Computed values

Compound	Space group	Functional	Result
V4CN	C2/m, No. 12	r2SCAN	root-mean-square band velocity at E_F 3.45 10⁵ m/s; ħω_p,a 4.25 eV; ω_p,b 3.98 eV; ω_p (E ∥ c) 4.06 eV
Nb2BN	Cmcm, No. 63	r2SCAN	r2SCAN logarithmically averaged phonon energy ħω_log 24.7 meV; clean-limit London penetration depth (r2SCAN) 52 nm; coherence length ξ of the defect-free superconductor calculated with the r2SCAN functional 149 nm; relative width of the superconducting gap distribution on the Fermi surface (r2SCAN functional) 233 %; λ⟨ω²⟩ (r2SCAN) 726 meV²